[hybrid DFT (HSE06)] rhombohedral LaAlO3 [R-3c], interstitial Ni: nearest-neighbor Ni-O distance (charge state +2) = 1.83 Å, nearest-neighbor Ni-O distance (charge state +1) = 1.96 Å, nearest-neighbor Ni-O distance (charge state 0) = 1.93 Å
[DD-RSH-CAM] tetragonal lead titanium oxide [P4mm, No. 99], nickel atom occupying a titanium lattice site (remark: this charge state isn't settled): nearest-neighbor Ni-O distance (charge state -2) = 1.99 Å, Ni displacement from the ideal lattice site, charge state -2 = 0.04 Å, nearest-neighbor Ni-O distance (charge state -3) = 2.00 Å, Ni displacement from the ideal lattice site, charge state -3 = 0.06 Å